Simulation summary

Cd4Se3Te (P-43m) | HSEsol (remark: doubtful: it includes the strain energy of another functional's geometry) | mixing enthalpy with respect to F-43m CdTe and F-43m CdSe: 11.96 meV per atom
Cd2SeTe (P-4m2) | GGA-PBE | mixing enthalpy with respect to F-43m CdTe and F-43m CdSe: 13.60 meV per atom